First-principles data

compound & space group & system & method & remark & electronic density of states near the Fermi level (within about 0.2 eV) [states/eV per atom] \\
\hline
WTi3C4 & R-3m & (11-20) surface, 4.6 Å film & DFT-PBEsol & - & 0.549 \\
LaRhSi3(100) & I4mm, #107 & film 4.2 angstroms in thickness & optB88-vdW & doubtful & 0.712 \\